Calculated properties

formula & space group & case & method & remark & result \\
\hline
SnSb2Te4 & - & nanosheet, in-plane ε_xx = ε_yy = +0.75% & PET-MAD-S 1.6 (machine-learned potential) & - & E(ε) − E(0) 0.640 meV/atom; average in-plane stress (tensile positive) 0.581 N/m \\
ε-InSe & P-6m2, no. 187 & biaxially strained by -3% in the (0001) plane & PET-OMAD-S+D3(BJ) (machine-learned potential) & - & E(ε) − E(0) 13.40 meV/atom; average in-plane normal stress (+ tensile, − compressive) -2.801 GPa \\
Pb3Sn2Se2Te3 & I4mm, no. 107 & [110] axis strained uniaxially by +1.5% & PBE & - & E(ε) − E(0) 2.209 meV/atom; tension-positive uniaxial stress 1.421 GPa \\
FeCoPtNi & Pmmm & +1% biaxial strain in the (001) plane & EAM (force field) & - & E(ε) − E(0) 0.815 meV/atom; average in-plane normal stress (+ tensile, − compressive) 1.060 GPa \\
HfTiSe4 & - & nanosheet, in-plane ε_xx = ε_yy = +1.5% & PBE & - & E(ε) − E(0) 3.311 meV/atom; average in-plane stress (tensile positive) 1.060 N/m \\
γ-Si3N4 & - & biaxially strained by -1.5% in the (001) plane & r2SCAN & - & E(ε) − E(0) 7.522 meV/atom; average in-plane normal stress (+ tensile, − compressive) -9.984 GPa \\
hexagonal-diamond Ge & P63/mmc, no. 194 & (0001) biaxial strain, ε_∥ = +1.5%, ε_⊥ = 0 & GFN1-xTB (tight binding) & - & E(ε) − E(0) 5.515 meV/atom; average in-plane normal stress (+ tensile, − compressive) 2.320 GPa \\
LaPrCl6 & P-6 & +2.4% biaxial strain in the (0001) plane & PET-OMat-S (machine-learned potential) & - & E(ε) − E(0) 3.543 meV/atom; average in-plane normal stress (+ tensile, − compressive) 0.757 GPa \\
W7Mo & C2/m, no. 12 & biaxially strained by -1.2% in the (001) plane & GFN1-xTB (tight binding) & - & E(ε) − E(0) 7.749 meV/atom; average in-plane normal stress (+ tensile, − compressive) -6.295 GPa \\
ScOs2 & P63/mmc, no. 194 & [1-100] axis strained uniaxially by +1.5% & r2SCAN & doubtful: the k-mesh, or the interpolation on it, may be too coarse & E(ε) − E(0) 2.328 meV/atom; tension-positive uniaxial stress 2.572 GPa \\
Li2HfO3 & C2/m, no. 12 & biaxially strained by +1% in the (001) plane & PBEsol & - & E(ε) − E(0) 2.149 meV/atom; average in-plane normal stress (+ tensile, − compressive) 3.180 GPa \\
MnCoNi2 & Pmmm, no. 47 & [100] axis strained uniaxially by -3.6% & MEAM (force field) & - & E(ε) − E(0) 11.02 meV/atom; tension-positive uniaxial stress -9.162 GPa \\